Mg<sub>2</sub>RhSi<sub>2</sub> (C2/m) | phonons alone in r2SCAN, at 300 K | electron MFP at 300 K (r²SCAN, incl. SOC correction if any) 9.7 nm | resistivity due to electron-phonon scattering at 300 K 21.89 μΩ-cm
Li3Pd4Be16Al (I-42m) | phonons alone in r2SCAN, at 300 K | electron MFP at 300 K (r²SCAN, incl. SOC correction if any) 14.0 nm | resistivity due to electron-phonon scattering at 300 K 14.91 μΩ-cm
MgZr<sub>3</sub>N (Pm-3m) | phonons alone in r2SCAN, at 300 K | electron MFP at 300 K (r²SCAN, incl. SOC correction if any) 5.1 nm | resistivity due to electron-phonon scattering at 300 K 33.14 μΩ-cm
Sr<sub>2</sub>C<sub>12</sub>HF (P-6m2) | phonons alone in r2SCAN, at 300 K | electron MFP at 300 K (r²SCAN, incl. SOC correction if any) 19.4 nm | ρ<sub>ph</sub>(300 K) from r2SCAN with any SOC correction 8.47 μΩ-cm